Computed values

Calculations on the gas-phase abstraction reaction of Nb(CH3)3Cl2 with CH3 to give Nb(CH3)3Cl and CH3Cl with ωB97M-V//ωB97X-D3(BJ) yield an Eckart tunneling correction factor for the highest transition state at 100 °C of 1.4, an Eckart tunneling correction factor for the highest transition state at 200 °C of 1.2, an Eckart tunneling correction factor for the highest transition state at 300 °C of 1.1 and an Eckart tunneling correction factor for the highest transition state at 400 °C of 1.1.